Computed values

Q: What does r²SCAN+SOC + Boltzmann transport with a constant mean free path give for Al₂Au₃Sr (No. 62) (r2SCAN structure, axes b < c < a) (remark: the same calculation in r2SCAN missed its lab check)?
A: The Hall carrier concentration nH at 295 K (from the magnitude of the mean RH) is 1.02 ×10²² cm⁻³ and the 295 K Hall mobility per nm of MFP is 2.22 cm2/V·s.